Calculated properties

compound; case; theory; remark; total binding energy of the two co-adsorbed molecules before reaction (negative if bound) [eV]; net reaction energy including product desorption, relative to the separated reactants [eV]; minimum ΔE_rxn over the sites sampled (separated reactants → separated products) [eV]; ΔE from separated reactants to adsorbed products, prior to desorption [eV]
amorphous SiO2 with 4.1 OH per nm²; etch step (*O)2SiF(OH) + HF(g) + NH3(g) → (*O)SiF2(OH) + *OH + NH3(g) (HF breaking the Si-O back bond, with NH3 as the proton's relay), at a site where one Si atom starts bonded to F at 1.59, O at 1.59, O at 1.61, O at 1.63 Å, 1.45 nm² cell; r2SCAN+rVV10; "not checked against measurements; one patch of a glass that a learned potential made; one site of one small amorphous model; the reference surface relaxed to a lower form; the surface is metastable, as it has a lower form"; -1.60; -0.42; -0.73; -1.23